First-principles data

crystal & symmetry & case & method & work function Φ [eV] & lab value \\
\hline
ordered NiGe₀.₅Si₀.₅ (111) surface & P2₁/m & spin polarization neglected & r²SCAN & 4.66 & - \\
TaV5C4 & C2/m & (001) surface & r²SCAN & 3.40 & - \\
ordered W₀.₄Mo₀.₆ (001) surface & I4/mmm & - & r²SCAN & 3.78 & - \\
Ag4 In3 Li2 (113̄) surface & C2/m & - & r²SCAN & 4.02 & - \\
Nb4 Si3 W1 (112) surface & I4/mcm & - & r²SCAN & 3.85 & - \\
hexagonal close-packed Zr (112̄2) surface & - & - & r²SCAN+rVV10 & 3.63 & Zr (P63/mmc): work function = 4.21 eV (polycrystal, thermionic) \\
Ta1 W7 (312) surface & P4/mmm & - & r²SCAN & 4.25 & - \\
MoAl2 & P6222 & (10-10) surface & r²SCAN & 4.01 & - \\
La2GaN & Cmcm & (001) surface & r²SCAN & 2.29 & - \\
Ge1 Ni2 Zr1 (112̄0) surface & P6₃/mmc & - & r²SCAN & 4.37 & - \\
La1 N2 Ti1 (102) surface & Pmmn & - & r²SCAN & 3.34 & - \\
Ge1 Th1 (010) surface & Pnma & - & r²SCAN & 2.89 & - \\